Simulation summary

Na2Pd3O4(011) surface (space group Immm) (terminated by half a plane of Pd over O) was studied in r2SCAN meta-GGA, where its tensile surface stress τ averaged over in-plane directions equals 0.7 N/m.
ScNiGa2(010) surface (space group Cmcm) (terminated by Sc over 2 Ga) was studied in r2SCAN meta-GGA, where its tensile surface stress τ averaged over in-plane directions equals 0.5 N/m.
Within r2SCAN+U, V3O7(001) surface (space group C2/c) (terminated by O over O and V2O2) is found to have a tensile surface stress τ averaged over in-plane directions of 2.1 N/m.
Within r2SCAN meta-GGA, the (110) surface of YCu4Al8 (space group I4/mmm) (ending in half a plane of YCu2 over 2 Al) is found to have a tensile surface stress τ averaged over in-plane directions of 1.1 N/m.